{"formula": "Al2PbZrO6", "sg": "R3", "case": "R3 order with 50% unlike pairs", "xc": "PBEsol", "E_rel (reference: R3 ordering, 100% unlike pairs) [meV atom⁻¹]": 58.44}
{"formula": "Na2ScInCl6", "sg": "R3", "case": "R3 order with 38% unlike pairs", "xc": "r2SCAN", "remark": "doubtful: it includes the strain energy of another functional's geometry", "E_rel (reference: R3 ordering, 100% unlike pairs) [meV atom⁻¹]": 6.634}